DFT results

[DFT-HSE06] YbI2 (space group Pnnm), +3.6% shear strain between [001] and [100] (remark: doubtful: two programs disagree under PBEsol; 4f levels left out): calculated bandgap energy = 4.64 eV